When UFe2Si2 (space group I4/mmm) is calculated with r2SCAN meta-GGA, the density of states within about 0.2 eV of the Fermi energy is 0.700 states/eV per atom, the spin polarization near the Fermi level is 34.43 % and the max. atomic spin moment ms is 2.107 μ_B.
When LaPtRhGe2 (space group P4/nmm) is calculated with HSE06 hybrid DFT, the density of states within about 0.2 eV of the Fermi energy is 0.322 states/eV per atom.
We ran DFT (PBEsol) on the (100) surface of VNi5 (space group Cmmm) (7.0 Å film) and found that its density of states within about 0.2 eV of the Fermi energy is 1.157 states/eV per atom.
When the (110) facet of Pd2GeSi (space group P4mm) (19.3 Å film) is calculated with DFT (PBEsol), the density of states within about 0.2 eV of the Fermi energy is 0.240 states/eV per atom.
We ran DFT (PBEsol) on Ba2NiZn (space group R3m) and found that its density of states within about 0.2 eV of the Fermi energy is 0.769 states/eV per atom, its mean carrier speed at the Fermi energy is 3.163 10⁵ m/s, its VRH shear modulus G is 6.88 GPa, its Young's modulus (Voigt–Reuss–Hill average) is 18.33 GPa, its stiffness matrix element C11 is 40.51 GPa and its stiffness matrix element C12 is 21.53 GPa.
We ran HISS on the (110) facet of RhAg3Zn4 (space group P4/mmm) (4.3 Å film) (remark: doubtful) and found that its density of states within about 0.2 eV of the Fermi energy is 0.220 states/eV per atom.
We ran TM on MnFeSn4 (space group I422) and found that its density of states within about 0.2 eV of the Fermi energy is 0.587 states/eV per atom, its spin polarization near the Fermi level is -28.33 % and its max. atomic spin moment ms is 2.325 μ_B.
We ran DFT (PBEsol) on TiMn2Sb (space group Fm-3m) and found that its density of states within about 0.2 eV of the Fermi energy is 0.735 states/eV per atom, its mean carrier speed at the Fermi energy is 2.156 10⁵ m/s, its spin polarization near the Fermi level is -61.90 %, its VRH shear modulus G is 109.4 GPa, its Young's modulus (Voigt–Reuss–Hill average) is 279.3 GPa and its stiffness matrix element C11 is 330.3 GPa.
We ran HSE06 hybrid DFT on the (110) facet of Hf5CN4 (space group C2/m) (9.1 Å film) and found that its density of states within about 0.2 eV of the Fermi energy is 0.253 states/eV per atom.
We ran WC on the (110) facet of CaMgLa2 (space group P4/mmm) (8.5 Å film) and found that its density of states within about 0.2 eV of the Fermi energy is 1.076 states/eV per atom.
When the (110) facet of Sc5ZrIn4 (space group P4/mmm) (9.3 Å film) is calculated with vdW-DF3-opt1 (remark: doubtful: the cells may differ in a second way, such as a distortion that only some of them made, so their differences needn't come from the stated change), the density of states within about 0.2 eV of the Fermi energy is 0.926 states/eV per atom.
When a (11-20)-oriented slab of CaLa2Ir (about 8 Å thick (on the ordered crystal's own axes), with Sr for the outermost Ca) is calculated with DFT (PBEsol), the density of states within about 0.2 eV of the Fermi energy is 1.181 states/eV per atom.
When V5Se4 (space group I4/m) is calculated with DFT-LDA, the density of states within about 0.2 eV of the Fermi energy is 0.769 states/eV per atom.
When the (100) facet of Sr2AuCu (space group P2_1/m) (11.5 Å film) is calculated with HSE06 hybrid DFT, the density of states within about 0.2 eV of the Fermi energy is 0.402 states/eV per atom.
We ran r2SCAN meta-GGA on Y2ZrZn3 (space group P-3m1) and found that its density of states within about 0.2 eV of the Fermi energy is 0.877 states/eV per atom.
When the (110) facet of HfTiCu (space group P4/nmm) (4.3 Å film) is calculated with HSE06 hybrid DFT, the density of states within about 0.2 eV of the Fermi energy is 1.030 states/eV per atom.
We ran DFT-LDA on the (010) facet of TiV2C2 (space group Immm) (4.0 Å film) and found that its density of states within about 0.2 eV of the Fermi energy is 0.845 states/eV per atom.
We ran HSE06 hybrid DFT on the (100) surface of Mn4GaAl (space group Cmmm) (3.9 Å film) and found that its density of states within about 0.2 eV of the Fermi energy is 0.397 states/eV per atom, its spin polarization near the Fermi level is -23.90 % and its max. atomic spin moment ms is 3.892 μ_B.
We ran DFT-LDA on D023 ZrAl3 (space group I4/mmm) and found that its density of states within about 0.2 eV of the Fermi energy is 0.265 states/eV per atom.
We ran DFT-LDA on the (0001) surface of Mg4Rh2Ag3 (space group P-3m1) (8.4 Å film) and found that its density of states within about 0.2 eV of the Fermi energy is 0.387 states/eV per atom.
We ran r2SCAN meta-GGA on the (11-20) facet of Zr3MoAl2N2 (space group P3m1) (7.9 Å film) and found that its density of states within about 0.2 eV of the Fermi energy is 0.522 states/eV per atom.
We ran r2SCAN meta-GGA on YNi2Sb2 (space group P4/nmm) and found that its density of states within about 0.2 eV of the Fermi energy is 0.398 states/eV per atom.
When the (110) facet of Ti5Ru3 (space group P4/mmm) (10.8 Å film) is calculated with HSE06 hybrid DFT, the density of states within about 0.2 eV of the Fermi energy is 0.517 states/eV per atom.
When the (100) facet of Nb2Au (space group P4/nmm) (5.0 Å film) is calculated with DFT (PBEsol), the density of states within about 0.2 eV of the Fermi energy is 0.786 states/eV per atom.
We ran r2SCAN meta-GGA on a (100) film of SrAg2GaS4 (about 10 Å thick (on the ordered crystal's own axes), with O for the outermost S) and found that its density of states within about 0.2 eV of the Fermi energy is 0.393 states/eV per atom.
We ran HSE06 hybrid DFT on the (110) facet of Hf2MnRh (space group Fm-3m) (4.5 Å film) and found that its density of states within about 0.2 eV of the Fermi energy is 0.582 states/eV per atom, its spin polarization near the Fermi level is -26.35 % and its max. atomic spin moment ms is 3.855 μ_B.
We ran BEEF-vdW on Ba2Pt6GaAs (space group R-3m) and found that its density of states within about 0.2 eV of the Fermi energy is 0.425 states/eV per atom.
We ran DFT (PBEsol) on HfCu2Si2 (space group I4/mmm) and found that its density of states within about 0.2 eV of the Fermi energy is 0.255 states/eV per atom, its VRH shear modulus G is 69.08 GPa, its Young's modulus (Voigt–Reuss–Hill average) is 181.4 GPa, its stiffness matrix element C11 is 232.1 GPa, its stiffness matrix element C12 is 119.4 GPa and its stiffness matrix element C13 is 124.0 GPa.
We ran DFT (PBEsol) on Ca2RhGeSn (space group C2/m) and found that its density of states within about 0.2 eV of the Fermi energy is 0.440 states/eV per atom, its VRH shear modulus G is 36.90 GPa, its Young's modulus (Voigt–Reuss–Hill average) is 92.41 GPa, its VRH Poisson's ratio is 0.252, its longitudinal sound velocity vl (polycrystalline) is 4.522 km/s and its polycrystalline shear wave velocity is 2.603 km/s.
When the (100) facet of Au2Cu8Si (space group C2/m) (6.3 Å film) is calculated with HISS, the density of states within about 0.2 eV of the Fermi energy is 0.288 states/eV per atom.
When the (110) surface of Y2CuGa (space group P4/mmm) (9.7 Å film) is calculated with mBEEF, the density of states within about 0.2 eV of the Fermi energy is 0.725 states/eV per atom.
When the (10-10) facet of Mg3CuAl3Ge2 (space group P-62m) (17.4 Å film) is calculated with AM05, the density of states within about 0.2 eV of the Fermi energy is 0.251 states/eV per atom.